CsTiICl₂ [P4/mmm] (-2.25% uniaxial strain along [100], other dimensions held) was studied in PBEsol, where its mean nearest-neighbour distance equals 2.776 Å, its shortest Ti–X distance (X in the first shell) equals 2.478 Å and its first-shell Ti bond distance (max.) equals 2.843 Å.
Ag₂Cd [P6₃/mmc] (on the lattice of Cu2Cd) was studied in PBEsol, where its mean nearest-neighbour distance equals 2.582 Å and its mean radius of the first coordination shell around the silver site equals 2.584 Å.
beta-tin(IV) nitride [P6₃/m] (+1.5% uniaxial strain along [0001], other dimensions held) was studied in PBE, where its mean nearest-neighbour distance equals 2.060 Å, its shortest Sn–X distance (X in the first shell) equals 2.053 Å and its first-shell Sn bond distance (max.) equals 2.082 Å.
BiSbTe₃ [Pmc2₁] (+1.6% biaxial strain in the (001) plane, other dimensions held) was studied in PBE+D3(BJ), where its mean nearest-neighbour distance equals 2.959 Å, its shortest Sb–X distance (X in the first shell) equals 2.855 Å and its first-shell Sb bond distance (max.) equals 3.310 Å.
Within PBEsol, InGa₅As₆ [P3m1] (-3% uniaxial strain along [0001], other dimensions held) is found to have a mean nearest-neighbour distance of 2.429 Å, a shortest As–X distance (X in the first shell) of 2.403 Å and a first-shell As bond distance (max.) of 2.580 Å.
scandium orthotantalate [P2/c] (on the lattice of DyTaO4) was studied in PBEsol, where its mean nearest-neighbour distance equals 1.987 Å and its average nearest-neighbor distance at the 8-coordinate Sc site equals 2.408 Å.
Within PBEsol, YSc₂GaN₄ [C2/m] (-3.6% uniaxial strain along [001], other dimensions held) is found to have a mean nearest-neighbour distance of 2.119 Å, a shortest N–X distance (X in the first shell) of 2.060 Å and a first-shell N bond distance (max.) of 2.535 Å.
Pb₆CdSe₇ [R3̄m] (on the lattice of Pb6ZnSe7) was studied in PBEsol, where its mean nearest-neighbour distance equals 2.978 Å and its average nearest-neighbor distance at the 6-coordinate Cd site equals 2.842 Å.
Pt₄Bi₇Sb [R3] (+1.6% biaxial strain in the (0001) plane, other dimensions held) was studied in PBEsol, where its mean nearest-neighbour distance equals 2.773 Å, its shortest Sb–X distance (X in the first shell) equals 2.716 Å and its first-shell Sb bond distance (max.) equals 3.000 Å.
ZrMoSi₄ [P2] (+1.6% biaxial strain in the (010) plane, other dimensions held) was studied in r2SCAN, where its mean nearest-neighbour distance equals 2.576 Å, its shortest Zr–X distance (X in the first shell) equals 2.648 Å and its first-shell Zr bond distance (max.) equals 3.339 Å.
Within PBE, Li₄CoF₇ [F4̄3m] (+1.5% biaxial strain in the (001) plane, other dimensions held) (remark: doubtful: the cells may differ in a second way, such as a distortion that only some of them made, so their differences needn't come from the stated change) is found to have a mean nearest-neighbour distance of 1.857 Å, a shortest Li–X distance (X in the first shell) of 1.798 Å and a first-shell Li bond distance (max.) of 1.980 Å.
Within r2SCAN, PtZnSi [F4̄3m] (on the lattice of PtCdSi) is found to have a mean nearest-neighbour distance of 2.639 Å and an average nearest-neighbor distance at the 4-coordinate Zn site of 2.639 Å.
VMnFe₄ [P6̄m2] (+3% biaxial strain in the (0001) plane, other dimensions held) was studied in PBEsol (remark: doubtful), where its mean nearest-neighbour distance equals 2.424 Å, its shortest V–X distance (X in the first shell) equals 2.662 Å and its first-shell V bond distance (max.) equals 2.876 Å.
Within PBE, wurtzite mercuric telluride (+2.4% biaxial strain in the (11-20) plane, other dimensions held) is found to have a mean nearest-neighbour distance of 2.920 Å, a shortest Hg–X distance (X in the first shell) of 2.920 Å and a first-shell Hg bond distance (max.) of 2.948 Å.
Within PBEsol, AlGa₃O₆ [R3] (+1.6% biaxial strain in the (10-10) plane, other dimensions held) is found to have a mean nearest-neighbour distance of 1.924 Å, a shortest O–X distance (X in the first shell) of 1.895 Å and a first-shell O bond distance (max.) of 2.136 Å.
A 2D sheet of W₃S₄Se₂ was studied in PBEsol, where its mean nearest-neighbour distance equals 2.424 Å, its thickness d from the bottommost to the topmost atom equals 3.479 Å, its lattice parameter a equals 3.188 Å, its b lattice parameter equals 16.53 Å and its average nearest-neighbor distance at the 6-coordinate W site equals 2.441 Å.
Y₃SiN₄Br [P4̄3m] (+1.5% shear strain between [110] and [001]) was studied in PBE, where its mean nearest-neighbour distance equals 2.117 Å, its shortest Br–X distance (X in the first shell) equals 2.619 Å and its first-shell Br bond distance (max.) equals 2.728 Å.
Cd5Se4Te [I-4m2] (on the lattice of Hg5Se4Te) was studied in PBEsol, where its mean nearest-neighbour distance equals 2.681 Å and its average nearest-neighbor distance at the 4-coordinate Cd site equals 2.695 Å.
Within PBE+D3(BJ), cadmium(II) chloride [R3̄m] (+1.5% shear strain between [0001] and [1-100]) is found to have a mean nearest-neighbour distance of 2.652 Å, a shortest Cd–X distance (X in the first shell) of 2.652 Å and a first-shell Cd bond distance (max.) of 2.656 Å.
CdZnO₂ [Cm] (+1.5% biaxial strain in the (001) plane, other dimensions held) was studied in PBE, where its mean nearest-neighbour distance equals 2.090 Å, its shortest O–X distance (X in the first shell) equals 2.022 Å and its first-shell O bond distance (max.) equals 2.286 Å.
Within PBEsol, a 2D sheet of VSSe is found to have a mean nearest-neighbour distance of 2.375 Å, a thickness d from the bottommost to the topmost atom of 3.062 Å, a lattice parameter a of 3.200 Å and an average nearest-neighbor distance at the 6-coordinate V site of 2.401 Å.
Within PBE, gallium orthophosphate [Pmc2₁] (on the lattice of GaVO4) is found to have a mean nearest-neighbour distance of 1.798 Å and an average nearest-neighbor distance at the 6-coordinate P site of 1.808 Å.
CrTiHfN₃ [I4mm] (+6.75% shear strain between [110] and [001]) was studied in PBEsol, where its mean nearest-neighbour distance equals 2.039 Å, its shortest N–X distance (X in the first shell) equals 1.960 Å and its first-shell N bond distance (max.) equals 2.293 Å.
Within PBEsol, CrTiCN [Pmmm] (+3% shear strain between [010] and [001]) is found to have a mean nearest-neighbour distance of 2.065 Å, a shortest Cr–X distance (X in the first shell) of 2.065 Å and a first-shell Cr bond distance (max.) of 2.103 Å.
W₂PtGa₅ [P4/mmm] (on the lattice of W2PtAl5) was studied in PBEsol, where its mean nearest-neighbour distance equals 2.711 Å and its average nearest-neighbor distance at the 12-coordinate Ga site equals 2.775 Å.
Rb₄ZnHgCl₈ [Pm] (on the lattice of Cs4ZnHgCl8) was studied in r2SCAN, where its mean nearest-neighbour distance equals 2.675 Å and its mean radius of the first coordination shell around the rubidium site equals 3.644 Å.
Within PBEsol, boron monophosphide [P6₃mc] (on the lattice of BAs) is found to have a mean nearest-neighbour distance of 2.061 Å and an average nearest-neighbor distance at the 4-coordinate P site of 2.068 Å.
V2N [I41/amd] (+2.25% shear strain between [110] and [001]) was studied in PBEsol, where its mean nearest-neighbour distance equals 1.928 Å, its shortest N–X distance (X in the first shell) equals 1.928 Å and its first-shell N bond distance (max.) equals 1.985 Å.
monoclinic zirconium oxide (+2% uniaxial strain along [001], other dimensions held) was studied in PBEsol, where its mean nearest-neighbour distance equals 2.086 Å, its shortest Zr–X distance (X in the first shell) equals 2.050 Å and its first-shell Zr bond distance (max.) equals 2.291 Å.
Within PBE, BaSrTi2O6 [I4mm] (+4.5% shear strain between [001] and [100]) is found to have a mean nearest-neighbour distance of 2.037 Å, a shortest Sr–X distance (X in the first shell) of 2.676 Å and a first-shell Sr bond distance (max.) of 3.110 Å.
alpha-pentatantalum trisilicide [I4/mcm] (+1.6% biaxial strain in the (001) plane, other dimensions held) was studied in r2SCAN, where its mean nearest-neighbour distance equals 2.587 Å, its shortest Si–X distance (X in the first shell) equals 2.432 Å and its first-shell Si bond distance (max.) equals 2.968 Å.
Within PBE, RePdAs [P6̄2m] (on the lattice of NiPdAs) is found to have a mean nearest-neighbour distance of 2.473 Å and an average nearest-neighbor distance at the 13-coordinate Re site of 2.782 Å.